Computed values

Compound	Case	Method	Remark	Isotropic HFCC (73Ge) of the atom with the largest spin population, charge state 0 [MHz]
interstitial H near the interface of SiO2 on relaxed Si0.25Ge0.75(001)	site 1.8 Å into the Si₀.₂₅Ge₀.₇₅ layer from interface 2, +1 charge state bonded to 1 Ge + 1 Si, -1 charge state bonded to 1 Si	hybrid DFT (HSE06)	one site in one model; this method missed its lab check	-99.4
interstitial H near the HfO₂/Ge(001) interface	7.0 Å into Ge from interface 1, upper Ge(001)/HfO₂ interface, 2 Ge bonds at q = +1, 1 Ge bonds at q = -1	hybrid DFT (HSE06)	one site in one model; this method missed its lab check	-77.8